We ran ωB97M-V//ωB97X-D3(BJ) on the gas-phase electron-impact dissociative ionization (LiI)2 + e⁻ → LiI⁺ + LiI + 2e⁻ (remark: not checked against measurements) and found that its thermochemical reaction threshold ΔE(0 K) is 10.05 eV.
We ran B2GP-PLYP-D3(BJ)//ωB97X-D3(BJ) on the gas-phase dissociative ionization e⁻ + AlMe(NHtBu) → Al(NHtBu) + CH3⁺ + 2 e⁻ (remark: not checked against measurements) and found that its thermochemical reaction threshold ΔE(0 K) is 11.42 eV.
When the gas-phase dissociative electron attachment e⁻ + AlMe3(py) → AlMe2(py)⁻ + CH3 (py: pyridine) is calculated with B2GP-PLYP-D3(BJ)//ωB97X-D3(BJ) (remark: not checked against measurements; a ground state's spin is unsure), the thermochemical reaction threshold ΔE(0 K) is 2.83 eV.
We ran B2GP-PLYP-D3(BJ)//ωB97X-D3(BJ) on the reaction VO(OH)3(g) + e⁻ → V(OH)3⁺(g) + O⁻(g) + e⁻ (remark: not checked against measurements) and found that its thermochemical reaction threshold ΔE(0 K) is 12.80 eV.
When the gas-phase dissociative electron attachment e⁻ + MoCp(CO)(NO) → MoCp(CO)⁻ + NO is calculated with PBE0-D3(BJ)//ωB97X-D3(BJ) (remark: not checked against measurements; a ground state's spin is unsure), the thermochemical reaction threshold ΔE(0 K) is 2.55 eV.
When the ionizing electron collision that splits a free PH molecule to give H + P⁺ + 2e is calculated with B2GP-PLYP-D3(BJ)//ωB97X-D3(BJ) (remark: not checked against measurements), the thermochemical reaction threshold ΔE(0 K) is 13.33 eV.
We ran B2GP-PLYP-D3(BJ)//ωB97X-D3(BJ) on the gas-phase dissociative electron attachment e⁻ + n-C3F7OCH3 → CH3OCFCF2CF3 + F⁻ (parent molecule: heptafluoropropyl methyl ether) (remark: not checked against measurements) and found that its thermochemical reaction threshold ΔE(0 K) is 1.68 eV.
When the SiH2Br + F⁺ + 2e⁻ channel in the electron ionization of gas-phase SiH2FBr is calculated with PBE0-D3(BJ)//ωB97X-D3(BJ) (remark: not checked against measurements), the thermochemical reaction threshold ΔE(0 K) is 23.68 eV.
When the gas-phase ion-pair formation e⁻ + Si(tBu)F2 → SiF2⁻ + tBu⁺ + e⁻ is calculated with ωB97M-V//ωB97X-D3(BJ) (remark: not checked against measurements), the thermochemical reaction threshold ΔE(0 K) is 7.65 eV.
When the gas-phase dissociative ionization e⁻ + AlMe(NCO) → Al(NCO) + CH3⁺ + 2 e⁻ is calculated with CCSD(T)//ωB97X-D3(BJ) (remark: not checked against measurements), the thermochemical reaction threshold ΔE(0 K) is 11.28 eV.
We ran CCSD(T)//ωB97X-D3(BJ) on the gas-phase dissociative electron attachment e⁻ + TaCl(OMe) → TaCl + OCH3⁻ (remark: not checked against measurements; a ground state's spin is unsure) and found that its thermochemical reaction threshold ΔE(0 K) is 3.91 eV.
We ran B2GP-PLYP-D3(BJ)//ωB97X-D3(BJ) on the gas-phase dissociative electron attachment e⁻ + GaH(NMe2) → GaH + NMe2⁻ (remark: not checked against measurements) and found that its thermochemical reaction threshold ΔE(0 K) is 1.28 eV.
We ran B2GP-PLYP-D3(BJ)//ωB97X-D3(BJ) on the gas-phase dissociative ionization e⁻ + InCl2(OMe) → InCl(OMe)⁺ + Cl + 2 e⁻ (remark: not checked against measurements) and found that its thermochemical reaction threshold ΔE(0 K) is 11.39 eV.
When the gas-phase dissociative electron attachment e⁻ + Sb(NMe2)2 → Sb(NMe2) + NMe2⁻ is calculated with ωB97M-V//ωB97X-D3(BJ) (remark: not checked against measurements; a ground state's spin is unsure), the thermochemical reaction threshold ΔE(0 K) is 1.60 eV.
We ran PBE0-D3(BJ)//ωB97X-D3(BJ) on the gas-phase ion-pair formation e⁻ + Zr(SiMe3)Cl3 → Zr(SiMe3)Cl2⁺ (rearranged) + Cl⁻ + e⁻ (remark: not checked against measurements) and found that its thermochemical reaction threshold ΔE(0 K) is 7.84 eV.
When the gas-phase dissociative ionization e⁻ + MoOBr3 → MoBr3⁺ + O + 2 e⁻ is calculated with CCSD(T)//ωB97X-D3(BJ) (remark: not checked against measurements; some of this molecule's thresholds have a large triples correction), the thermochemical reaction threshold ΔE(0 K) is 14.85 eV.
We ran r²SCAN-D4//ωB97X-D3(BJ) on dissociative ionization of gas-phase POI by electron impact to give PO⁺ + I + 2e⁻ (remark: not checked against measurements) and found that its thermochemical reaction threshold ΔE(0 K) is 11.09 eV.
When the ionizing electron collision that splits a free ReS molecule to give S + Re⁺ + 2e is calculated with CCSD(T)//ωB97X-D3(BJ) (remark: not checked against measurements; a ground state's spin is unsure), the thermochemical reaction threshold ΔE(0 K) is 11.29 eV.
When the gas-phase dissociative electron attachment e⁻ + MoOCl(OtBu) → MoOCl + OtBu⁻ is calculated with B2GP-PLYP-D3(BJ)//ωB97X-D3(BJ) (remark: not checked against measurements), the thermochemical reaction threshold ΔE(0 K) is 2.60 eV.
When the gas-phase dissociative electron attachment e⁻ + As(iPr)Cl2 → As(iPr)Cl⁻ + Cl is calculated with PBE0-D3(BJ)//ωB97X-D3(BJ) (remark: not checked against measurements), the thermochemical reaction threshold ΔE(0 K) is 2.11 eV.
When the gas-phase dissociative electron attachment e⁻ + SnF4(NCMe) → SnF3(NCMe)⁻ (as loosely held pieces) + F (NCMe: acetonitrile) is calculated with PBE0-D3(BJ)//ωB97X-D3(BJ) (remark: not checked against measurements), the thermochemical reaction threshold ΔE(0 K) is 0.43 eV.
When the gas-phase dissociative ionization e⁻ + GaMe2(vinyl) → GaMe2⁺ + C2H3 + 2 e⁻ is calculated with PBE0-D3(BJ)//ωB97X-D3(BJ) (remark: not checked against measurements), the thermochemical reaction threshold ΔE(0 K) is 9.40 eV.
When the gas-phase dissociative ionization e⁻ + SiEt(NMe2)3 → Si(NMe2)3 + C2H5⁺ + 2 e⁻ is calculated with r²SCAN-D4//ωB97X-D3(BJ) (remark: not checked against measurements), the thermochemical reaction threshold ΔE(0 K) is 11.62 eV.
We ran B2GP-PLYP-D3(BJ)//ωB97X-D3(BJ) on the gas-phase dissociative ionization e⁻ + MoCp(CO)(NO) → MoCp(NO) + CO⁺ + 2 e⁻ (remark: not checked against measurements; the double hybrid and the other functionals disagree; a ground state's spin is unsure) and found that its thermochemical reaction threshold ΔE(0 K) is 17.19 eV.
We ran PBE0-D3(BJ)//ωB97X-D3(BJ) on the gas-phase dissociative ionization e⁻ + Ir(CO)(NH3) → Ir(CO)⁺ + NH3 + 2 e⁻ (remark: not checked against measurements) and found that its thermochemical reaction threshold ΔE(0 K) is 10.36 eV.
We ran r²SCAN-D4//ωB97X-D3(BJ) on the gas-phase ion-pair formation e⁻ + Ta(NtBu)F2 → Ta(NtBu)F⁺ + F⁻ + e⁻ (remark: not checked against measurements) and found that its thermochemical reaction threshold ΔE(0 K) is 10.41 eV.
When the reaction Si2HCl5(g) + e⁻ → Si(SiCl3)Cl2⁺(g) + H⁻(g) + e⁻ (parent molecule: pentachlorodisilane) is calculated with ωB97M-V//ωB97X-D3(BJ) (remark: not checked against measurements), the thermochemical reaction threshold ΔE(0 K) is 10.43 eV.
We ran r²SCAN-D4//ωB97X-D3(BJ) on the dissociative attachment of a free electron to Ta(GeH3)Cl4 (gas phase, products Ta(GeH3)Cl3⁻ and Cl) (remark: not checked against measurements) and found that its thermochemical reaction threshold ΔE(0 K) is 1.99 eV.
We ran B2GP-PLYP-D3(BJ)//ωB97X-D3(BJ) on the gas-phase dissociative electron attachment e⁻ + P(SH) → P⁻ + SH (remark: not checked against measurements; a ground state's spin is unsure) and found that its thermochemical reaction threshold ΔE(0 K) is 2.00 eV.
We ran PBE0-D3(BJ)//ωB97X-D3(BJ) on the gas-phase dissociative ionization e⁻ + MoF2Cl3 → MoFCl3 + F⁺ + 2 e⁻ (remark: not checked against measurements) and found that its thermochemical reaction threshold ΔE(0 K) is 20.86 eV.
When the gas-phase dissociative ionization e⁻ + Si(NMe2)3(OH) → Si(NMe2)3⁺ + OH + 2 e⁻ is calculated with B2GP-PLYP-D3(BJ)//ωB97X-D3(BJ) (remark: not checked against measurements), the thermochemical reaction threshold ΔE(0 K) is 10.48 eV.
When H⁻ production by DEA to gas-phase CH2FCl with CHFCl as the neutral fragment is calculated with CCSD(T)//ωB97X-D3(BJ) (remark: not checked against measurements), the thermochemical reaction threshold ΔE(0 K) is 3.48 eV.